Computed values

| crystal | space group | method | result |
|---|---|---|---|
| L10 VPt | - | DFT (PBE) | density ρ 14.31 g/cm3; energy above the convex hull of competing phases -55 meV atom⁻¹; cohesive energy 6.02 eV per atom; total DOS at the Fermi energy 0.66 per eV per atom |
| Ba2PdAg | P2_1/m | DFT (r2SCAN) | density ρ 6.06 g/cm3; cohesive energy 3.19 eV per atom; total DOS at the Fermi energy 0.617 per eV per atom |